Calculated properties

Compound  Space group  Case  Functional  Remark  Result
InGaZnO4  #10  F_i, Ga and Zn ordered in rows, charge -1, atom: O with 2 Ga at 1.83 to 2.02 Å and 2 Zn at 2.07 to 2.08 Å, 2.4 Å from the defect  r²SCAN  -  net Bader charge on O in the ground state -1.31 e; Bader charge difference Δq of O (defective minus pristine crystal) -0.01 e
m-HfO2  -  Ti_Hf–O_i complex, defect charge 0, O site with CN = 3, host d(O–Hf) = 2.04–2.14 Å  r²SCAN  -  q_Bader(O) for one atom 2.6 Å from the defect center -1.19 e; q_Bader(Hf) for one atom 2.6 Å from the defect center 2.64 e; q_Bader(O) for one atom 3.0 Å from the defect center -1.28 e; q_Bader(O) for one atom 3.2 Å from the defect center -1.31 e; q_Bader(O) for one atom 3.3 Å from the defect center -1.32 e; q_Bader(O) for one atom 3.4 Å from the defect center -1.35 e
α-cristobalite SiO2(101) slab with single (Q3) silanols at a coverage of 4.9 nm⁻²  -  O atom (in Cl3HfMgO; bonded to Hf and Mg) of the adsorbed product of the step Mg-O-H* + HfCl4 → Mg-O-HfCl3* + HCl (earlier: MgCp2 binds at O-H and loses Cp as CpH, then H2O replaces the grafted group's Cp with OH, releasing CpH), adsorbate coverage of 0.61 per nm²  r2SCAN on r2SCAN+rVV10 geometries  the product may have lower forms  O Bader charge (ground state) -1.24 e; Bader atomic charge q(O) in the core-hole final state, hole charge counted -0.72 e; adsorbate's uptake of Bader electrons in response to core ionisation (overstates the charge transfer) 0.07
α-Al2O3 (0001) (hydroxylated, bridging OH: 15.3 nm⁻²)  -  surface O atom (bonded to 2 Al, and to B of the adsorbate; 0.1 Å above the adsorbate-free surface's top heavy atom; one of 2 alike) beside the adsorbed product of the step O-H* + O-BCl2* → (O)2BCl* + HCl (earlier: BCl3 binds at O-H and loses Cl as HCl), adsorbate coverage of 0.73 per nm²  r2SCAN on r2SCAN+rVV10 geometries  the product may have lower forms  O Bader charge (ground state) -1.64 e; Bader atomic charge q(O) in the core-hole final state, hole charge counted -0.94 e; initial-state ΔBE(O 1s) range across like atoms (max − min) 0.10 eV
O-covered Ir(111) (0.25 ML, fcc sites, 2×2)  -  surface O atom (bonded to H and Ir, and to Si of the adsorbate; donating an H bond to Cl; 1.0 Å above the adsorbate-free surface's top heavy atom) beside reacted SiHCl3 (split into Cl2Si (on Ir and O), H (on O) and Cl (on Ir)), adsorbate coverage of 0.98 per nm²  r2SCAN on r2SCAN+rVV10 geometries  other products may be lower  O Bader charge (ground state) -1.39 e; Bader atomic charge q(O) in the core-hole final state, hole charge counted -0.90 e
tetragonal GeO2  -  Si_Ge, net charge 0 e  r²SCAN  -  O Bader charge averaged over 6 atoms located 1.8 Å from the center of the defect -1.40 e; Ge Bader charge averaged over 2 atoms located 2.8 Å from the center of the defect 2.58 e; O Bader charge averaged over 4 atoms located 3.4 Å from the center of the defect -1.29 e; Ge Bader charge averaged over 3 atoms located 3.4 Å from the center of the defect 2.58 e; O Bader charge averaged over 2 atoms located 5.2 Å from the center of the defect -1.29 e
bixbyite In2O3  -  Hg_In, defect charge +1, In site with CN = 6, host d(In–O) = 2.13–2.23 Å  r²SCAN  -  O Bader charge averaged over 2 atoms located 2.0 Å from the center of the defect -1.05 e; O Bader charge averaged over 2 atoms located 2.1 Å from the center of the defect -1.08 e; O Bader charge averaged over 2 atoms located 2.5 Å from the center of the defect -1.25 e; In Bader charge averaged over 2 atoms located 3.4 Å from the center of the defect 1.93 e; In Bader charge averaged over 4 atoms located 3.5 Å from the center of the defect 1.94 e; In Bader charge averaged over 3 atoms located 3.8 Å from the center of the defect 1.94 e
hydroxylated monoclinic ZrO2(-111), with 4.5 bridging OH per nm²  -  surface O atom (bonded to H and Zr, and to Hf of the adsorbate; 0.8 Å above the adsorbate-free surface's top heavy atom) beside reacted Hf(NEtMe)4 (turned into C12H33HfN4 (with H from the slab, on O and Zr)), coverage 0.75 per nm²  r2SCAN on r2SCAN+rVV10 geometries  other products may be lower  O Bader charge (ground state) -1.36 e; Bader atomic charge q(O) in the core-hole final state, hole charge counted -1.02 e
hydroxyl-terminated wurtzite ZnO(0001) with bridging OH at a surface density of 5.6 nm⁻²  -  surface O atom (bonded to H and Zn, and to Zn of the adsorbate; 0.6 Å above the adsorbate-free surface's top heavy atom) beside the adsorbed product of the step O-ZnEt* + O3 → O-Zn(OOOEt)* (earlier: ZnEt2 binds at O-H and loses Et as C2H6), adsorbate coverage of 0.92 per nm²  r2SCAN on r2SCAN+rVV10 geometries  the slab has an unscreened polarization field; the product may have lower forms  O Bader charge (ground state) -1.27 e; Bader atomic charge q(O) in the core-hole final state, hole charge counted -0.82 e
clean Ru(0001) surface  -  O atom (in C5O5W; bonded to C, and to Ru of the surface; O-C 1.25 Å, O-surface Ru 2.16 Å) of reacted W(CO)6 (split into C5O5W (on Ru) and CO (on Ru)), adsorbate coverage of 0.99 per nm²  r2SCAN on r2SCAN+rVV10 geometries  other products may be lower  O Bader charge (ground state) -1.11 e; Bader atomic charge q(O) in the core-hole final state, hole charge counted -0.75 e; adsorbate's uptake of Bader electrons in response to core ionisation (overstates the charge transfer) 0.89
anatase TiO2  -  F_O–H_i complex, net charge +2 e  r²SCAN  -  q_Bader(O) for one atom 2.0 Å from the defect center -1.33 e; q_Bader(O) for one atom 2.1 Å from the defect center -1.18 e; q_Bader(O) for one atom 2.2 Å from the defect center -1.18 e; Ti Bader charge averaged over 2 atoms located 2.4 Å from the center of the defect 2.33 e; q_Bader(O) for one atom 2.7 Å from the defect center -1.18 e; Ti Bader charge averaged over 2 atoms located 2.9 Å from the center of the defect 2.32 e
HfZrO4  #7  Ta_Hf, polar orthorhombic phase, alternating Hf/Zr (001) layers, charge state +1  r²SCAN  -  q_Bader(O) for one atom 3.4 Å from the defect center -1.31 e; Zr Bader charge averaged over 2 atoms located 3.5 Å from the center of the defect 2.67 e; Hf Bader charge averaged over 2 atoms located 3.5 Å from the center of the defect 2.66 e; q_Bader(Zr) for one atom 3.7 Å from the defect center 2.68 e; q_Bader(Hf) for one atom 3.8 Å from the defect center 2.66 e
clean Co(0001) surface  -  O atom (bonded to Mo, and to 3 Co of the surface) of intact adsorbed MoO2Cl2, adsorbate coverage of 1.19 per nm²  r2SCAN on r2SCAN+rVV10 geometries  partly dissociated, with a bond stretched by over 18%; at best metastable, as a reacted form is lower  O Bader charge (ground state) -1.04 e; Bader atomic charge q(O) in the core-hole final state, hole charge counted -0.73 e; adsorbate's uptake of Bader electrons in response to core ionisation (overstates the charge transfer) 0.77
Mo(110), with half a layer of O in threefold hollows (2×1)  -  surface O atom (bonded to 3 Mo, and to Si of the adsorbate; 0.3 Å above the adsorbate-free surface's top heavy atom) beside reacted SiMe3(OMe) (split into C3H9Si (on O) and CH3O (on Mo)), coverage 0.89 per nm²  r2SCAN on r2SCAN+rVV10 geometries  other products may be lower  O Bader charge (ground state) -1.43 e; Bader atomic charge q(O) in the core-hole final state, hole charge counted -0.91 e
4H-SiC  #186  O_C–O_i complex, 4H polytype, charge +2, on the C site with 4 Si at 1.88 to 1.90 Å, atom: O with 3 Si at 1.80 to 1.83 Å and 1 O at 2.24 Å, part of the defect  r²SCAN  -  net Bader charge on O in the ground state -1.67 e